DFT results

Q: What does HSE06 give for ordered Sr$_{0.2}$Ca$_{0.8}$O in #12 (ε$_{biax}$ = +0.8% in the (001) plane)?
A: The theoretical bandgap energy is 5.1 eV.

Q: What does PBEsol give for Ag1 Sc1 Se3 Zn1 in #8 (keeping the AgZnGaSe$_3$ lattice)?
A: The theoretical bandgap energy is 1.3 eV.

Task: estimate the PBEsol result for In1 Nb1 O4 in #30 (ε$_{biax}$ = -1.2% in the (001) plane).
Answer: theoretical bandgap energy 3.4 eV

Q: What does SOGGA11-X give for F6 Hg1 Rb1 Sc1 in #149 ([11$\bar{2}$0] axis strained uniaxially by -2.4%)?
A: The theoretical bandgap energy is 7.7 eV.

Q: What does LMBJ give for ordered ZnS$_{0.5}$Te$_{0.5}$ in #156 ([11$\bar{2}$0] axis strained uniaxially by +1%)?
A: The theoretical bandgap energy is 1.7 eV.
Experiment gives unstrained ZnS0.5Te0.5 (alloy) a band gap of 2.36 eV.

Task: estimate the HSE06 result for CoNi3 in R-3m (+2.4% biaxial strain in the (0001) plane, other dimensions held).
Answer: theoretical bandgap energy 0.0 eV

Task: estimate the HSE06 result for Ge6 Hf1 Ta1 Ti1 in #3 (at 3 gigapascals).
Answer: theoretical bandgap energy 0.0 eV

Q: What does DSH give for B3N2P in I-4m2 (at 6 GPa)?
A: The theoretical bandgap energy is 2.3 eV.

Task: estimate the LAK result for Au1 Hf1 Pt2 in #123 (keeping the HfPt$_2$Ni lattice).
Answer: theoretical bandgap energy 0.0 eV

Task: estimate the LDA (VWN) result for SnCdS2 in P4/mmm.
Answer: theoretical bandgap energy 0.0 eV

Task: estimate the HSE06 result for Al1 Ca1 Li1 in #189 (keeping the CaMgAl lattice).
Answer: theoretical bandgap energy 0.0 eV

Q: What does HISS give for Hf2 Pt1 S2 Se4 in #156?
A: The theoretical bandgap energy is 1.1 eV.

Q: What does r2SCAN give for Mg2 Pb1 S4 Sn1 in #25?
A: The theoretical bandgap energy is 1.0 eV.

Task: estimate the r²SCAN+rVV10 result for Si2 Ta2 Ti1 Zr1 in #12.
Answer: theoretical bandgap energy 0.0 eV

Q: What does r²SCAN+rVV10 give for Al1 Se3 Sn1 in #162?
A: The theoretical bandgap energy is 0.6 eV.

Task: estimate the PBEsol result for Ag1 Ba1 P3 Si2 in #11.
Answer: theoretical bandgap energy 0.8 eV

Q: What does DD-r²SCANH give for ordered Sr$_{0.25}$Ca$_{0.75}$S in #123 ([110] axis strained by +1.5%, remaining dimensions unchanged)?
A: The theoretical bandgap energy is 4.2 eV.

Task: estimate the RS-DDH result for CaMg3H4N4 in P2.
Answer: theoretical bandgap energy 4.3 eV

Q: What does PBEsol give for Cu2 Se1 Sn1 Te3 Zn1 in #8 (ε$_{biax}$ = +1% in the (001) plane)?
A: The theoretical bandgap energy is 0.0 eV.

Task: estimate the WC result for F6 Tl2 Zr1 in #164 (at 5 gigapascals).
Answer: theoretical bandgap energy 4.6 eV

Task: estimate the HSE06 result for Cd1 S2 Se1 Zn2 in #119 (at 1 gigapascals).
Answer: theoretical bandgap energy 2.5 eV

Task: estimate the AM05 result for zinc-blende AlN.
Answer: theoretical bandgap energy 3.2 eV
Experiment gives AlN (F-43m) a band gap of 5.34 eV (zinc blende, indirect).

Task: estimate the WC result for Al1 Pt1 Ta1 in #216.
Answer: theoretical bandgap energy 0.6 eV

Q: What does B3LYP give for half-Heusler YPdSb in #216 ((001) biaxial strain, ε$_∥$ = -3.6%, ε$_⊥$ = 0)?
A: The theoretical bandgap energy is 0.9 eV.